GGA-PBEsol gives MgZr4N5 in I4/m (face: (3 1 0), rich: N) a (310) surface energy γ for the lowest-energy termination at the nitrogen-rich limit of 1.54 J/m2.